NiFe, (110) film, about 9 Å thick ({100} on the underlying cubic axes), with Ru for the outermost Fe | GGA-PBEsol (remark: doubtful) | density of states within about 0.2 eV of the Fermi energy: 1.115 states/eV per atom | DOS spin polarization near E_F: -19.50 %
CdCoIrSi (No. 99) | GGA-PBEsol | lowest optical phonon frequency at Γ (imaginary shown as negative): 86.97 cm⁻¹
AlIn2P3(11-20) (No. 156), 6.2 Å film | GGA-PBE | ionization potential (IP): 5.43 eV
Sc4CN3 (Pm-3m) | GGA-PBE (remark: doubtful: it includes the strain energy of another functional's geometry) | E_form: -1.47 eV atom⁻¹
cubic diamond (C), (111) surface plane, 10.3 Å film, hydrogen-capped | HSE06@PBE | ionization potential (IP): 4.15 eV
Nb2YLaO8 (No. 5), substitutional molybdenum impurity at the niobium site (site 2 of 2), 1 in 4 | GGA-PBEsol (remark: doubtful) | maximum atom-resolved spin moment: 0.715 Bohr magnetons
LaSbTe, (100) surface slab, about 9 Å thick (on the ordered crystal's own axes), with P for the outermost Te | r²SCAN | work function φ: 4.44 eV
VWN2 (Imm2) | BLYP | calculated E_g: 0.00 eV